| compound | case | method | remark | IR band intensity per simulation cell (electric field along the surface normal) [km/mol] |
|---|---|---|---|---|
| H-terminated Si(110) (apart from the reaction site) | band of the Si-H stretch of SiH bonded to two Cl and Ge (one mode per cell) at the reacting site after the step SiH2Cl2(g) → SiHCl2* + H* (at two bonded surface atoms (bare Ge and bare Ge)), cell area 1.3 nm² | r2SCAN+rVV10 | not checked against measurements; this method's intensities are noisy on Si and Ge, and weak ones by twofold or more; the product may have lower forms | 0.1 |
| α-cristobalite SiO2(101) surface with 4.9 single silanol groups per nm² | band of the antisymmetric Mo-Cl stretch of Cl bonded to Mo (the lower in wavenumber of 2 such; one mode per cell) at the reacting site before the step O-MoCl4* + H2O + H2O → O-MoCl3(OH)* + HCl + H2O (earlier: MoCl5 binds at O-H and loses Cl as HCl), cell area 1.6 nm² | rev-vdW-DF2 | not checked against measurements; less sure, as it couples to atoms that were held | 5.8 |
| β-Si3N4(0001) surface terminated with 6.0 NH2 and 6.0 NH per nm² | band of the bend of NH bonded to Mo and N (mixed with the rock of NH2 bonded to N; the higher in wavenumber of 2 such; one mode per cell) at the reacting site after the step N-MoF5* + N2H4 → N-MoF4(NHNH2)* + HF (earlier: MoF6 binds at N-H and loses F as HF; one surface proton had also moved), cell area 1.5 nm² | rev-vdW-DF2 | not checked against measurements; the product may have lower forms | 0.3 |